First-principles data

formula; space group; system; theory; smallest-magnitude principal value of the ¹³C hyperfine tensor [MHz]; intermediate-magnitude principal value of the ¹³C hyperfine tensor [MHz]; principal ¹³C hyperfine coupling constant of largest magnitude [MHz]; core-polarization contribution to the ¹³C isotropic hyperfine coupling constant [MHz]
C; Fd-3m; B on C's site next to interstitial C, charge 0, spin 1/2, about Cs symmetry, nucleus: C with 2 C at 1.25 to 1.35 Å and 1 B at 1.54 Å, part of the defect and with the most spin; HSE06; 12.9; 22.7; 253; -96.4